Simulation summary

Task: estimate the r²SCAN result for BaRhRuO6 (P312).
Answer: AFM–PM transition temperature T_N 282 K, T_MFA 546 K, Weiss constant θ -400 K, magnon bandwidth 343 meV, speed of the fastest magnons 19 km/s and minimum spin-wave velocity 3.1 km/s

Q: What does r²SCAN give for Zn3Ru (#139)?
A: The AFM–PM transition temperature T_N is 209 K, the T_MFA is 368 K and the Weiss constant θ is 293 K.

Q: What does r²SCAN give for IrBiY2O8 (#65)?
A: The AFM–PM transition temperature T_N is 42 K, the T_MFA is 63 K, the Weiss constant θ is -76 K, the magnon bandwidth is 18 meV, the speed of the fastest magnons is 8.9 km/s and the minimum spin-wave velocity is 6.4 km/s.

Q: What does r2SCAN+U+rVV10 give for Hg2MnCl6 (C2/m)?
A: The AFM–PM transition temperature T_N is 4.2 K, the T_MFA is 10 K, the Weiss constant θ is 7.6 K, the magnon bandwidth is 2.2 meV, the speed of the fastest magnons is 0.17 km/s and the minimum spin-wave velocity is 0.10 km/s.